DFT results

Calculations on Ge_Ti in a-TiSi (avg. over sites) with RPBE on r2SCAN geometries (remark: not checked against measurements; a learned potential made the glass; only 2 sites gave a value; sites were chosen for an easy hop of the host's atom) yield a hopping barrier to a neighbouring vacant Ti site of 0.31 eV.

With r2SCAN, we obtain for Li_Ti in a-TiB2 (avg. over sites) (remark: not checked against measurements; a learned potential made the glass; other atoms move most in some hops; some hops end in hardly any well; sites were chosen for an easy hop of the host's atom) a hopping barrier to a neighbouring vacant Ti site of 0.58 eV and an activation energy offset from titanium self-diffusion by vacancy hopping (migration energy difference minus vacancy binding energy) of -1.14 eV.

With r2SCAN, we obtain for Mg_Ti in a-TiB2 (avg. over sites) (remark: not checked against measurements; a learned potential made the glass; other atoms move most in some hops; some hops end in hardly any well; sites were chosen for an easy hop of the host's atom) a hopping barrier to a neighbouring vacant Ti site of 0.77 eV and an activation energy offset from titanium self-diffusion by vacancy hopping (migration energy difference minus vacancy binding energy) of -1.09 eV.